Simulation summary

ZnMg5O6 in P4/mmm, #123, (001)-plane biaxial strain: +3% by PBEsol -> energy difference ΔE with respect to the unstrained lattice 14.46 meV per atom, avg. in-plane stress (+ = tension) 7.886 GPa
ordered Mg0.5Hg0.5S in Cm, #8 by PBEsol -> ΔHf -0.8 eV/atom
GaRhSr2N in P4/mmm, #123 by r2SCAN -> density of electronic states g(E) within roughly 0.2 eV on either side of the Fermi level 0.588 states/eV per atom, direction-averaged Drude plasma frequency 5.105 eV, basal-plane Drude plasma energy ħω_p 4.476 eV, Drude plasma frequency for light polarized along c 6.174 eV, direction-averaged ρλ 11.92 10⁻¹⁶ Ω m², product of resistivity and electron mean free path in the ab plane 14.87 10⁻¹⁶ Ω m²
InAl3Sb4 in Pmm2, -0.8% uniaxial strain along [100] by LDA -> volume 30 Å³/atom